First-principles data

Calculations on HfSc2As2 (P4/mbm) with r²SCAN yield an absolute value of the nuclear quadrupole coupling constant of hafnium of 749 MHz, a highest zero-field quadrupole resonance frequency of the Hf nuclei of 160 MHz, a Vzz(As) of 3.92 ×10²¹ V/m², an EFG asymmetry parameter η at the As site of 0.23, an absolute value of the nuclear quadrupole coupling constant of arsenic of 29.5 MHz and a highest zero-field quadrupole resonance frequency of the As nuclei of 14.9 MHz.

Calculations on Pt3Ni (C2/m) with r²SCAN yield an absorptive part of the interband relative permittivity at 3 eV of 12 and an absorptive part of the interband relative permittivity at 5 eV of 5.0.

Calculations on CsIF2 (P63/mmc) with r²SCAN yield an electron effective mass m* of 0.97 mₑ.

With r²SCAN, we obtain for SnGaSr2 (P21/m) a Vzz(Ga) of 1.92 ×10²¹ V/m², an EFG asymmetry parameter η at the Ga site of 0.51, an absolute value of the nuclear quadrupole coupling constant of gallium of 7.95 MHz, a highest zero-field quadrupole resonance frequency of the Ga nuclei of 4.14 MHz, a Vzz(Sn) of 5.75 ×10²¹ V/m² and an EFG asymmetry parameter η at the Sn site of 0.35.

With r²SCAN, we obtain for Zn3Pt4La2Ge (P-4m2) a Bader partial charge averaged over La sites of 1.71 e, a Bader partial charge averaged over Pt sites of -1.17 e, a Bader partial charge averaged over Zn sites of 0.36 e and a Bader partial charge averaged over Ge sites of 0.19 e.

With r²SCAN, we obtain for Ca2Pt4ZnAl3 (P-4m2) a shortest Pt–Al distance of 2.47 Å, a shortest Pt–Zn distance of 2.56 Å and a shortest Ca–Pt distance of 3.14 Å.

Calculations on AlB (R3m) with r²SCAN yield a mean Bader atomic volume of aluminum of 11.2 Å³ and a mean Bader atomic volume of boron of 11.0 Å³.

With r²SCAN, we obtain for SrMg2Au4Zn (R-3m) a calculated energy gap including spin-orbit interaction of 0.00 eV.

Calculations on PuCuCl4 (C2/c) with HSE06 yield a calculated Eg of 3.01 eV.

With HSE06, we obtain for C16H14Cl2CuN4S2 (P21/c) a calculated Eg of 3.05 eV.

With r²SCAN, we obtain for CmFeAsO (P4/nmm) an ab-plane effective electron mass of 1.7 mₑ and a c-axis electron effective mass of 7.5 mₑ.

With r²SCAN+rVV10, we obtain for MgK2GeTe4 (I-42m) a calculated Eg of 0.92 eV.